Calculations on bismuth antimonide (Pm3̄m) with revPBE (remark: doubtful: it includes the strain energy of another functional's geometry) yield an enthalpy of mixing ΔH_mix with respect to pure Im3̄m antimony and Im3̄m bismuth of -5.198 meV atom⁻¹.